Computed values

At the r²SCAN level, NaNiSn (Pnma) shows an E_form of -0.13 eV atom⁻¹.

According to PBE, Ti₃Cu (Pm-3m) has a bulk modulus of 117 GPa.